Computed values

crystal; symmetry; method; result
MgNiFeSnSe₄; Pma2; r2SCAN+rVV10; "density 5.47 g/cm³; energy above competing phases 80 meV/atom; cohesive energy 3.83 eV/atom; states at Fermi level 0.44 per eV per atom"
Nb₂FeCo; Cm; r²SCAN; volume 14.4 Å³/atom
LaF₃; Fm3̄m; r²SCAN; net moment 0.00 μB/atom
Cr2W2O9; C2/c; r²SCAN; "gain of a spin spiral over the lowest collinear order 0.0 meV per magnetic atom; twist of the spin spiral 0 ° per nm; angle from collinear of the spiral's nearest spins that turn 0.00 °"
Re(NH₃)₂O(OH)₂·2H₂O; P1̄; HSE06+D3; energy of formation -0.83 eV/atom
CuFeO₂; R3̄; r2SCAN+U, by a search for non-collinear orders; net moment with spins free to turn 0.00 μB per formula unit
NiSc₂O₅; P2₁/m; r2SCAN+U; volume 11.0 Å³/atom
CaSiO₃; Imma; HSE; calculated least direct gap 5.99 eV
Pt₃S₂; Pmmm; r2SCAN+rVV10; energy of formation -0.39 eV/atom
AuSn₂SiAs₃; Pc; r²SCAN; volume 24.3 Å³/atom
Cu₂IrO₅; C2/c; r²SCAN; energy of formation -0.72 eV/atom
YSbSe; P4/nmm; r²SCAN; net moment 0.00 μB/atom